With PBEsol on HSE06 geometries, we obtain for the Sr-Ta pair (Sr_Zr–Ta_Zr) in monoclinic zirconia (charge -2, spin 1/2, about C1 symmetry, nucleus: O with 1 Zr at 1.99 Å, 1 Ta at 2.00 Å and 1 Sr at 2.44 Å, 2.0 Å from the atom with the most spin) (remark: the sign means little, as η is near 1) a CQ(¹⁷O) of -1.54 MHz.